## CrMnNi2 [I4/mmm, no. 139]
r²SCAN results
interband ε_2 averaged over 800–2500 nm: 32

## NiHfF6 [R-3, no. 148]
r²SCAN+U results
unsigned on-site spin magnetic moment (Ni, w/ SOC): 1.77 μB

## SiSeS [P21/c, no. 14]
r²SCAN+rVV10 results
bulk modulus B: 17 GPa

## Tl4MnPu3O12 [Im-3m]
r²SCAN+U results
magnetic moment per atom: 0.6 μB/atom

## MnZn2Ga [P4/mmm, no. 123]
r²SCAN results
4p-projected electron count per Ga site in the occupied bands: 3.2
centre of gravity of the occupied Ga 4p states with respect to the Fermi energy: -3.89 eV

## InUCl5 [C2/c, no. 15]
r²SCAN+U results
conduction-band density-of-states effective mass: 21 m_e
N_c at 300 K: 2.4e+21 cm⁻³
splitting between the lowest CB and the next like-spin CB: 0.30 eV
hole effective mass: 5.4 m_e
hole density-of-states effective mass: 5.3 m_e
effective density of states in the valence band at 300 K: 3.1e+20 cm⁻³

## CsCrP2Se7 [C2, no. 5]
r²SCAN+rVV10 results
hole band mass in a direction inclined at 8° to [100]: 3.8 m_e
hole effective mass at 8° from the c* axis: 9.9 m_e
hole mass along the b-axis: 11 m_e

## Y7Ru2Bi2 [Imm2, no. 44], 99Ru Mössbauer spectrum
r²SCAN results
Ru IS vs. Ru metal: 0.14 mm/s
electric quadrupole interaction parameter eQV_zz for ruthenium: -0.47 mm/s
main component V_zz of the EFG tensor at Ru: -6.09 ×10²¹ V/m²
electric field gradient asymmetry η at the ruthenium nucleus: 0.63

## CsRbHgF6 [P3m1, no. 156]
r²SCAN results
energy above the convex hull: 2 meV atom⁻¹
E_coh: 2.81 eV per atom
crystal density: 5.35 g/cc
formation energy with SOC: -2.028 eV per atom

## ScNbCo2Bi2 [Pmn21, no. 31]
r²SCAN results
average Bader charge of Sc: 1.48 e
average Bader charge of Nb: 1.10 e
average Bader charge of Co: -0.81 e
average Bader charge of Bi: -0.48 e

## SrCo3O(PO4)3 [P21/m, no. 11]
r²SCAN+U results
C46: 1.7 GPa

## MgCuAl4 [Cmcm]
r²SCAN results
reflectance (λ = 450 nm): 78 %
reflectance (λ = 550 nm): 73 %
reflectance (λ = 633 nm): 71 %
reflectance (λ = 650 nm): 71 %

## Sr2Ir4SnAs3 [P-4m2, no. 115]
r²SCAN results
absorption cross section per particle volume (C_abs/V) for a small sphere immersed in water, 400 to 700 nm: 21 μm²/μm³
absorption cross section per particle volume (C_abs/V) for a small sphere immersed in water, 700 to 1350 nm: 5.8 μm²/μm³

## C15H11BrF3NO2S [P21]
r²SCAN+rVV10 shifted to the HSE06 gap results
photon energy hν at the 1 per micron onset of direct absorption: 4.68 eV
calculated absorption threshold measured from the band-gap energy: 0.02 eV
photon energy hν at the 10 per micron onset of direct absorption: 4.73 eV
coefficient of direct absorption for 589 nm light: 0.00 per μm
ideal solar cell efficiency for a 0.5 μm thick absorber with direct absorption only: 0.0 %

## PaBrCl3 [C2/m, no. 12]
r²SCAN+rVV10 shifted to the HSE06 gap results
RI (589 nm, ⊥ bc plane): 1.93
b-axis refractive index at 589 nm: 1.96
refractive index at 589 nm for light polarized along c: 2.01

## BaCu4Si2 [I4/mcm]
r²SCAN results
Ba 5d partial density of states at the Fermi level per eV per Ba atom: 0.47
Cu 3d partial density of states at the Fermi level per eV per Cu atom: 0.15
Si 3p partial density of states at the Fermi level per eV per Si atom: 0.59